Q: What does DFT (PBEsol) give for a sheet of Ga8Se5S3 (remark: doubtful: the cell and its end members may not have kept one structure)?
A: The energy of mixing from GaS and GaSe as such sheets is 3.890 meV/atom.